[optB88-vdW//rev-vdW-DF2] an adlayer of AlCl on Al/Rh-terminated RhAl(110), 1.01 nm² cell (remark: not checked against measurements): integral adsorption energy per adsorbate at 1.0 nm⁻² (negative if bound) = -2.96 eV, integral adsorption energy per adsorbate at 3.0 nm⁻² (negative if bound) = -2.99 eV, integral adsorption energy per adsorbate at 4.0 nm⁻² (negative if bound) = -2.98 eV, integral adsorption energy per adsorbate at 4.9 nm⁻² (negative if bound) = -2.94 eV, integral adsorption energy per adsorbate at 5.9 nm⁻² (negative if bound) = -2.91 eV, integral adsorption energy per adsorbate at 6.9 nm⁻² (negative if bound) = -2.86 eV
[rev-vdW-DF2] tetragonal MoSi2(112) slab with Si termination and a CH3 adsorbate layer, slab cell with a surface area of 1.24 nm² (remark: not checked against measurements; the surface itself rearranges): integral adsorption energy per adsorbate at 6.5 nm⁻² (negative if bound) = -2.42 eV, integral adsorption energy per adsorbate at 8.1 nm⁻² (negative if bound) = -2.24 eV, integral adsorption energy per adsorbate at 9.7 nm⁻² (negative if bound) = -2.06 eV, integral adsorption energy per adsorbate at 10.5 nm⁻² (negative if bound) = -1.95 eV, integral adsorption energy per adsorbate at 12.9 nm⁻² (negative if bound) = -1.46 eV